Calculated properties

r²SCAN predicts that YNiCu2Zn (Imm2) has an elastic constant (C11) of 136 GPa, an elastic constant (C12) of 85.0 GPa, an elastic constant (C13) of 103 GPa, an elastic constant (C22) of 136 GPa, an elastic constant (C23) of 101 GPa and an elastic constant (C33) of 144 GPa.